Simulation summary

| Formula | Symmetry | Theory | Result |
|---|---|---|---|
| PtIrTe6 | #148 | r²SCAN+rVV10 | N_5d(EF) of Pt in states/(eV·Pt atom) 0.14; N_5d(EF) of Ir in states/(eV·Ir atom) 0.25; N_5s(EF) of Te in states/(eV·Te atom) 0.021; N_5p(EF) of Te in states/(eV·Te atom) 0.37 |
| La2CuRhO6 | #2 | r²SCAN+U | N_5d(EF) of La in states/(eV·La atom) 0.021; N_4f(EF) of La in states/(eV·La atom) 0.006; N_3d(EF) of Cu in states/(eV·Cu atom) 0.047; N_4d(EF) of Rh in states/(eV·Rh atom) 0.63; N_2p(EF) of O in states/(eV·O atom) 0.079 |
| copper(I) arsenide (Cu3As) | #221 | DFT-r2SCAN | N_3d(EF) of Cu in states/(eV·Cu atom) 0.11; N_4s(EF) of As in states/(eV·As atom) 0.035; N_4p(EF) of As in states/(eV·As atom) 0.49 |
| Sr2Au3P | #69 | DFT-r2SCAN | N_4d(EF) of Sr in states/(eV·Sr atom) 0.42; N_5d(EF) of Au in states/(eV·Au atom) 0.075; N_3p(EF) of P in states/(eV·P atom) 0.37 |
| La2Pt4Sn3Bi | #115 | DFT-r2SCAN | N_5d(EF) of La in states/(eV·La atom) 0.81; N_4f(EF) of La in states/(eV·La atom) 0.12; N_5d(EF) of Pt in states/(eV·Pt atom) 0.33; N_5s(EF) of Sn in states/(eV·Sn atom) 0.061; N_5p(EF) of Sn in states/(eV·Sn atom) 0.51; N_6s(EF) of Bi in states/(eV·Bi atom) 0.12 |
| ZrCuIn | Cmcm | DFT-r2SCAN | N_4d(EF) of Zr in states/(eV·Zr atom) 1.01; N_3d(EF) of Cu in states/(eV·Cu atom) 0.084; N_5s(EF) of In in states/(eV·In atom) 0.014; N_5p(EF) of In in states/(eV·In atom) 0.16 |
| Rb3Cu2NiCl9 | #164 | r²SCAN+U | N_3d(EF) of Cu in states/(eV·Cu atom) 0.45; N_3d(EF) of Ni in states/(eV·Ni atom) 0.079; N_3p(EF) of Cl in states/(eV·Cl atom) 0.15 |
| Au2Si | Pna21 | DFT-r2SCAN | N_5d(EF) of Au in states/(eV·Au atom) 0.088; N_3p(EF) of Si in states/(eV·Si atom) 0.36 |
| TaPd2Se3 | #11 | r²SCAN+rVV10 | N_4d(EF) of Pd in states/(eV·Pd atom) 0.45; N_5d(EF) of Ta in states/(eV·Ta atom) 0.24; N_4p(EF) of Se in states/(eV·Se atom) 0.41 |
| Ba3AgAu | #62 | DFT-r2SCAN | N_5d(EF) of Ba in states/(eV·Ba atom) 0.88; N_4d(EF) of Ag in states/(eV·Ag atom) 0.026; N_5d(EF) of Au in states/(eV·Au atom) 0.033 |
| BaRu3O12 | #161 | DFT-r2SCAN | N_5d(EF) of Ba in states/(eV·Ba atom) 0.15; N_4d(EF) of Ru in states/(eV·Ru atom) 1.48; N_2p(EF) of O in states/(eV·O atom) 0.60 |
| BaSr2CaNi | #123 | DFT-r2SCAN | N_5d(EF) of Ba in states/(eV·Ba atom) 0.87; N_4d(EF) of Sr in states/(eV·Sr atom) 0.57; N_3d(EF) of Ca in states/(eV·Ca atom) 0.32; N_3d(EF) of Ni in states/(eV·Ni atom) 0.23 |